The reaction N-H* + HfCp(NMe2)3 → N-Hf(C5H5)(NMe2)2* + HNMe2 (HfCp(NMe2)3 = (cyclopentadienyl)tris(dimethylamido)hafnium) at a full inhibitor layer of butanoic acid (bound by nPrCOOH + NH2* → C4H7O2* + NH3; 4.3 per nm²) on amorphous Si3N4 film surface with NH2 and NH site densities of 4.3 and 4.3 nm⁻², respectively (1.16 nm² cell) was studied in optB88-vdW//r²SCAN+rVV10 (remark: not checked against measurements; from a constrained structure, not a true saddle; its edge-sharing tetrahedra may be unusually reactive; one patch of a glass that a learned potential made; the slab has a lower form), where its transition-state energy (relative to the separated reactants) equals 4.74 eV, its activation barrier (from the adsorbed state) equals 5.91 eV and its shift of the transition-state energy by the inhibitor (inhibited less uninhibited surface, each at its best site) equals 5.36 eV.
Within ωB97M-V/SMD//B3LYP-D4 with 12 explicit outer waters, the aqueous equilibrium [WO3(OH)]⁻ + HF + H2O ⇌ [WO2F(OH)2(H2O)]⁻ (remark: not checked against measurements, and ωB97M-V/SMD's mean absolute error on binding constants is 1.8 log units) is found to have a log10 of the equilibrium constant at 25 °C of 6.8 and a standard Gibbs energy of reaction at 25 °C of -38.5 kJ/mol.
Within r2SCAN, Hf-site Gd in ordered Hf0.5Zr0.5O2 (space group No. 2) (an ordered alloy) is found to have a Bader charge of the Gd atom (defect charge -1) of 2.19 e.
Within ωB97M-V without VV10//ωB97X-D3(BJ), gaseous SO2I2 (name: diiododioxosulfur) (remark: not checked against measurements) is found to have a mean static electronic polarizability of 15.2 Å³.
gaseous ZrOBr⁻ (singlet, anion of: bromooxozirconium) was studied in B2GP-PLYP-D3(BJ)//ωB97X-D3(BJ), where its electronic energy of the triplet relative to the singlet equals 0.20 eV.
Within r²SCAN+rVV10, CoCp(CO)2 adsorbed on Si(100)-(2×1), with one OH and one H on each dimer, and every OH on the same side of the row (coverage 0.85 per nm², intact) is found to have a shortest nonbonded distance from adsorbate Co to surface H of 2.31 Å, a largest change in Co-C bond length on adsorption of 0.033 Å and a largest change in C-C bond length on adsorption of 0.032 Å.
Within rev-vdW-DF2 on r²SCAN+rVV10 geometries, single Bi atom on unsupported graphene with a six-carbon hole (one ring) functionalized with H, one per rim atom on all 6 rim atoms (remark: not checked against measurements; assumes that the spin changes freely) is found to have a barrier to pass through the sheet from where it lands of 1.58 eV.
The reaction O-H* + Hf(OtBu)4 → O-Hf(OtBu)3* + tBuOH (Hf(OtBu)4 = tetrakis(tert-butoxo)hafnium) on a-WO3 surface (4.1 OH nm⁻²) representing the native oxide of tungsten (1.46 nm² cell) was studied in ωB97M-V//r²SCAN+rVV10 (remark: not checked against measurements; one patch of a glass that a learned potential made), where its reaction energy (from the separated reactants to the adsorbed products) equals -2.18 eV, its reaction energy (from the separated reactants to the separated products) equals -0.92 eV and its desorption energy of the gaseous product equals 1.26 eV.
An O atom (bonded to 1 In and 2 Ga; 2.32 Å from the defect) at an O vacancy holding one H (charge +1; as H on metal; the missing O was bonded to 1 In, 1 Ga and 2 Zn; nearest metals Ga at 1.9 Å, Zn at 2.0 Å, In at 2.1 Å, Zn at 2.6 Å and Ga at 3.5 Å) in amorphous InGaZnO4 (cooled at 270 K/ps) was studied in r2SCAN (remark: not checked against measurements; a learned potential made the glass; without the cell's charged background, about 0.2 eV higher per unit of positive charge; with the core hole its sign may differ), where its initial-state O 1s binding-energy shift (relative to its element's mean in the defect-free film) equals 0.31 eV and its initial-state O 1s binding-energy shift (relative to the same atom without the defect) equals 0.51 eV.
Within r2SCAN, a defect pair of O-site N and O-site C in bixbyite diindium trioxide (space group No. 206) (charge +3, C1 symmetry, local vibrational mode: the 7th highest of 7, in a phonon gap) (remark: its lab check passed, but had no case like this) is found to have a harmonic wavenumber of 276 cm-1, a harmonic wavenumber (¹⁵N in place of ¹⁴N at the defect's N) of 274 cm-1 and a harmonic wavenumber (¹³C in place of ¹²C at the defect's C) of 275 cm-1.
Within rev-vdW-DF2//r²SCAN+rVV10, the MeOH adsorbate on a clean MgO(100) surface (coverage 0.71 per nm², intact) is found to have an adsorption energy (negative if bound) of -0.62 eV.
Within ωB97M-V//ωB97X-D3(BJ), the reaction HfCl3(NCO)(g) + e⁻ → HfCl2(NCO)⁺(g) + Cl⁻(g) + e⁻ (remark: not checked against measurements) is found to have a thermochemical threshold energy at 0 K of 9.24 eV.
An In atom (bonded to 5 O at 2.07 to 2.26 Å) in amorphous oxide with a metal composition of In:Ga:Zn = 3:1:2 (defect-free, quenched sample 4) was studied in HSE06 on r²SCAN geometries (remark: such values missed their lab check, which had only other elements; a learned potential made the glass), where its quadrupole coupling C_Q of ¹¹⁵In equals 349 MHz.
Within ωB97M-V//r²SCAN+rVV10, BCl3 adsorbed on α-cristobalite SiO2(101) with 4.9 × 10¹⁴ single silanols per cm² (coverage 0.61 per nm², intact) (remark: the same calculation in r2SCAN+rVV10 missed its lab check) is found to have an adsorption energy (negative if bound) of -0.71 eV.
Within rev-vdW-DF2, the dissociation of adsorbed CH2CHCH2O into adsorbed CH2CHCH2 and O on Cu(111) (remark: this method missed its lab check) is found to have an activation barrier from the adsorbed reactant of 0.78 eV.
Within rev-vdW-DF2, one In atom filling a single Al vacancy 4.9 Å beneath the Al/Sc-terminated (111) facet of Al3Sc (remark: this method missed its lab check on pure metals) is found to have a substitution energy (In taken from gaseous InH3 minus 3/2 H2, Al returned to solid Al) of -1.70 eV.
the gas-phase ion-pair formation e⁻ + Bi(vinyl)2 → Bi(vinyl)⁺ + C2H3⁻ + e⁻ was studied in B2GP-PLYP-D3(BJ)//ωB97X-D3(BJ) (remark: not checked against measurements), where its thermochemical threshold energy at 0 K equals 8.98 eV.
The reaction BuPO3H2 → C4H10O3P* + H* (by C-H scission; BuPO3H2 = butylphosphonic acid) on clean Mo(110) (1.12 nm² cell, gas at 10 Pa) was studied in transition-state theory on optB88-vdW//r²SCAN+rVV10 (remark: r2SCAN+rVV10 missed its lab check on sticking probabilities; with estimated vibrations), where its log10 of the rate constant of the reaction from the adsorbed state in s⁻¹ (250 °C) equals 5.9.
Within PBE0-D3(BJ)//ωB97X-D3(BJ), the gas-phase dissociative electron attachment e⁻ + Ti(NMe2)3 → Ti(NMe2)2 + NMe2⁻ (remark: not checked against measurements) is found to have a thermochemical threshold energy at 0 K of 3.04 eV.
Within r²SCAN+rVV10, Pca2₁ HfO2 with 6.25% Y on cation sites, compensated by vacancies on 1.56% of O sites ((001) film at +1% biaxial strain, one quasi-random Hf30Y2O63 cell, single domain, axis 1 the long one and 3 along the polarization as counted from fluorite) (remark: not checked against measurements) is found to have a piezoelectric constant e33 of -1.62 C/m², a piezoelectric constant e31 of -1.89 C/m², a piezoelectric constant e32 of -1.48 C/m², a piezoelectric constant e15 of -0.34 C/m² and a piezoelectric constant e24 of 0.52 C/m².
Within PBEsol, Ca substituting for Al at the (01-12) twin boundary in corundum Al2O3 (charge -1, one solute atom per 0.98 nm²) (remark: not checked against measurements; no finite-size charge correction) is found to have a segregation energy from a substitutional site in bulk Al2O3 (negative if bound) (most stable site) of -1.04 eV.
the reactant complex of the gas-phase abstraction Ru(CH2CHCHCH2)(PhEt) + CH3 → Ru(cyclo[C(CH2CH2)CHCHCHCHCH])(CH2CHCHCH2) + CH4 (doublet; PhEt: ethylbenzene) was studied in ωB97X-D3(BJ), where its C-H distance (bond that the reaction breaks) equals 1.10 Å, its C-H Mayer bond order (bond that the reaction breaks) equals 0.97, its C-H distance (bond that the reaction forms) equals 3.43 Å and its C-H Mayer bond order (bond that the reaction forms) equals 0.00.
W diffusing by the vacancy mechanism in rhenium (Re) (space group No. 194) (on Re's site, paired with a vacancy of Re) was studied in r2SCAN, where its Bader charge of W (in the lowest state) equals 0.59 e, its magnetic moment of W (in the lowest state) equals 0.0 μB, its relaxation volume (in the lowest state) equals -3.3 Å³ and its shortest W-Re distance (in the lowest state) equals 2.71 Å.
Within PBEsol, Pca2₁ Hf0.5Zr0.5O2 with 6.25% Y on cation sites, compensated by vacancies on 1.56% of O sites ((001) film at 0% biaxial strain, one quasi-random Hf15Zr15Y2O63 cell, uniform polarization reversal with oxygen crossing the cation planes, through Pbcm) (remark: not checked against measurements) is found to have a switching barrier of 151.8 meV per formula unit, an energy of the reversed state relative to the start, with the dopants left in place of 3.2 meV per formula unit and a spontaneous polarization (half the charge switched along c) of 66.5 μC/cm².
gaseous AlHI (name: hydridoiodoaluminium) was studied in r²SCAN-D4//ωB97X-D3(BJ) (remark: not checked against measurements), where its vertical ionization energy equals 8.03 eV, its vertical electron affinity equals 1.12 eV, its adiabatic electron affinity equals 1.66 eV and its anion vertical detachment energy equals 2.00 eV.
Within r2SCAN, bcc W(100) roughened by 0.25 monolayer of its own atoms on random lattice sites (mean of 2 samples, 161 Å² surface cell) (remark: not checked against measurements; the bare face reconstructs in this cell) is found to have a fraction of reflected electrons that keep their in-plane wavevector of 0.44 and a fraction of electrons reflected into another band of 0.41.
Within B2GP-PLYP-D3(BJ)//ωB97X-D3(BJ), gaseous W(OMe) (name: methoxotungsten) (remark: not checked against measurements) is found to have an anion vertical detachment energy of 1.06 eV.
wurtzite-type GaN with calcium substituted on 16.7% and hafnium on 16.7% of the cation sites (stress-free, one quasi-random Ga32Ca8Hf8N48 cell) was studied in HSE06 (remark: not checked against measurements), where its lattice constant a equals 3.357 Å and its lattice constant c equals 5.299 Å.
Within optB88-vdW//rev-vdW-DF2, RuCp2 adsorbed on Ru(0001) precovered with 7.5 H per nm² (1.59 nm² cell) (remark: the same calculation in rev-vdW-DF2 missed its lab check on clean surfaces) is found to have an adsorption energy (negative if bound) of -1.02 eV and a change in adsorption energy from the clean surface (positive if weaker) of 0.07 eV.
Within PBEsol on r²SCAN+rVV10 geometries, a substrate-free ZrO2 film 4 cation layers thick, cut parallel to the (010) plane of the monoclinic P21/c crystal (bare) (remark: not checked against measurements; the film left that phase as it relaxed, and what it became depends on the search) is found to have an excess energy per surface area (mean of both faces, relative to the crystal) of 1.147 J/m², an energy relative to the bulk monoclinic (P21/c) phase of 479.8 meV per cation and a magnitude of the difference between its faces' vacuum levels of 0.00 eV.
Co_1 on Pd(111) was studied in RPBE (remark: the same calculation in r2SCAN+rVV10 missed its lab check on barriers; the slab's magnetism may be an artefact), where its hopping diffusion barrier in the easiest direction equals 0.119 eV.
Within rev-vdW-DF2//r²SCAN+rVV10, the reaction O-H* + SiH2(NEt2)2 → O-SiH2(NEt2)* + HNEt2 (first ligand exchange) on hydroxylated monoclinic HfO2(-111), with 2.3 terminal OH and 2.3 bridging OH per nm² (1.31 nm² cell) (remark: not checked against measurements; the by-product is still bonded; the reference surface relaxed to a lower form) is found to have a reaction energy (from the separated reactants to the adsorbed products, before desorption) of -1.01 eV and a desorption energy of the gaseous product of 0.88 eV.